Simulation summary

Formula  Case  Theory  Remark  H_rel (298 K, separated reactants as zero) [kJ mol⁻¹]
intermediate of the gas-phase silylation Ir(hfac)(CO)2 + SiH4 → Ir(SiH3)(CO)2 + Hhfac  singlet, whose only reacting bonds are the old Ir-O and the new Ir-Si; Hhfac: hexafluoroacetylacetone (enol), hfac: hexafluoroacetylacetonate  PW6B95-D3(BJ)//ωB97X-D3(BJ)  not checked against measurements  -25.1
ligand-exchange intermediate for Ti(CH₃)₂Br₂(g) + Al(CH₃)₃(g) → Ti(CH₃)₃Br(g) + Al(CH₃)₂Br(g)  singlet state, after bond formation but before bond cleavage  r2SCAN-D4//ωB97X-D3(BJ)  not checked against measurements  -23.9
the reactant complex of the gas-phase protolysis MoF5 + CH3CH(CH3)OH → Mo(CH3CH(CH3)O)F4 + HF  doublet  PBE0-D3(BJ)//ωB97X-D3(BJ)  not checked against measurements  -102.4
product complex of the gas-phase ligand exchange Nb(N(CH3)2)5 + Si2H6 → NbH(N(CH3)2)4 + CH3N(CH3)SiH2SiH3  spin-zero state  PBE0-D3(BJ)//ωB97X-D3(BJ)  not checked against measurements  -2.2